First-principles data

Zn2AlCr3S8 in R-3m, at 600 K by r²SCAN => median free path of the heat carriers 81 nm, median group velocity of heat-carrying phonons 3.4 km s⁻¹, median relaxation time of heat-carrying phonons 21 ps
orthorhombic BeSe$_{2}$Zn in Pmn2$_{1}$, No. 31, at a temperature of 300 K by r²SCAN => single-grain lattice thermal conductivity κ$_{l}$ (a axis, 100 nm grain) 10 W m-1 K-1, κ$_{L}$ along b in a single 100 nm grain 6.7 W m-1 K-1, κ$_{L}$ along c in a single 100 nm grain 7.4 W m-1 K-1
monoclinic calcium pyroniobate in P2$_{1}$, No. 4 by r²SCAN => n for E ∥ (θ = 1° from z, φ = 0° from x) 2.046, n$_{b}$ 2.127, index of refraction for a-polarized light 2.165; vs measured: refractive index 1.97 (single crystal, least principal value)
rhombohedral La$_{4}$O$_{12}$Ti$_{3}$ in R-3, No. 148 by r²SCAN (remark: without LO-TO splitting) => ω$_{max}$(Γ) 756 cm⁻¹
hexagonal ordered Ga$_{0.75}$Al$_{0.25}$Se in P6$_{3}$mc, No. 186, at a temperature of 600 K by r²SCAN+rVV10 => lattice contribution to the thermal conductivity parallel to a 12 W m-1 K-1, κ$_{ph}$ ∥ b 12 W m-1 K-1, κ$_{L}$ along c 0.44 W m-1 K-1
half-Heusler titanium cobalt antimonide by r²SCAN => mean LO phonon frequency ω$_{LO}$ 41 meV
D024 Pd$_{3}$Ti by r²SCAN => plasma frequency ω$_{p}$ 2.3 eV, root mean square electron velocity on the Fermi surface 0.29 ×10⁶ m/s, spin-summed density of states at the Fermi energy 0.37 per eV per atom, electron-phonon interaction constant λ$_{el}$-ph 0.22, λ$_{tr}$ 0.22, phonon energy at 50% of the integrated transport EPC strength λ$_{tr}$ 19 meV
Sr2MnZrS5 in Cmc21 by r²SCAN and PBEsol+U => longitudinal e$_{max}$ 0.95 C m⁻², maximum longitudinal piezoelectric strain constant 21.7 pC/N, highest piezoelectric d constant for shear deformation 18.4 pC/N, absolute hydrostatic piezoelectric constant d$_{h}$ 16.9 pC/N, maximum longitudinal piezoelectric voltage coefficient 118 mV m/N, largest squared thickness coupling factor 9.8 %
monoclinic Lu$_{2}$O$_{4}$ in C2/m, No. 12, conduction electrons by r²SCAN with spin–orbit coupling => thermoelectric power (TEP) at 900 K with doping of 1e+18 per cubic centimetre -833 μV K⁻¹, thermoelectric power (TEP) at 900 K with doping of 1e+19 per cubic centimetre -635 μV K⁻¹, thermoelectric power (TEP) at 900 K with doping of 1e+20 per cubic centimetre -436 μV K⁻¹, thermoelectric power (TEP) at 900 K with doping of 1e+21 per cubic centimetre -238 μV K⁻¹
tetragonal Cu$_{4}$HfS$_{4}$ in I-42m, No. 121, hole carriers by r²SCAN with spin–orbit coupling => thermoelectric power (TEP) at 600 K with doping of 1e+18 per cubic centimetre 790 μV K⁻¹, thermoelectric power (TEP) at 600 K with doping of 1e+19 per cubic centimetre 592 μV K⁻¹, thermoelectric power (TEP) at 600 K with doping of 1e+20 per cubic centimetre 397 μV K⁻¹, thermoelectric power (TEP) at 600 K with doping of 1e+21 per cubic centimetre 216 μV K⁻¹
alpha-bismuth(I) bromide by r²SCAN+rVV10 and r²SCAN => electron Fröhlich parameter α$_{e}$ 0.991, e⁻ polaron binding energy 13 meV, polaron effective mass m*$_{p}$ (electron) 0.26 m₀, valence-band Fröhlich constant 1.54, polaron binding energy E$_{p}$ (holes) 21 meV, hole effective mass including the polaron correction 0.69 m₀
tetragonal InO$_{8}$P$_{2}$Sc in I-4m2, No. 119 by r²SCAN => rms vibrational amplitude of oxygen in the c direction at 298 K 0.071 angstrom, rms vibrational amplitude of oxygen in a direction perpendicular to c at 298 K 0.085 angstrom
1T-hafnium(IV) selenide by r²SCAN and r²SCAN+rVV10 => largest ω$_{LO}$ among the polar modes 231 cm⁻¹
orthorhombic CrIn$_{2}$S$_{4}$ in Imma, No. 74 by r²SCAN => mean onsite force constant of the indium atoms 125 N/m, mean onsite force constant of the chromium atoms 114 N/m, mean onsite force constant of the sulfur atoms 115 N/m
spinel Al$_{5}$CuS$_{8}$, at a temperature of 600 K by r²SCAN => median free path of the heat carriers 39 nm, median group velocity of heat-carrying phonons 3.9 km s⁻¹, median relaxation time of heat-carrying phonons 9.8 ps
orthorhombic Rb$_{2}$S$_{5}$Th$_{2}$ in Cmce, No. 64 by r²SCAN+rVV10 => root-mean-square displacement of rubidium atoms along a at 298 K 0.108 angstrom, rms displacement of Rb along the b axis at 298 K 0.143 angstrom, rms vibrational amplitude of rubidium in the c direction at 298 K 0.142 angstrom, root-mean-square displacement of thorium atoms along a at 298 K 0.099 angstrom, rms displacement of Th along the b axis at 298 K 0.083 angstrom, rms vibrational amplitude of thorium in the c direction at 298 K 0.082 angstrom